Computed values

compound	space group	case	theory	density [g/cm³]	cohesive energy [eV/atom]
YScSe₃	Pnma	without spin polarization	r2SCAN+rVV10	5.14	5.41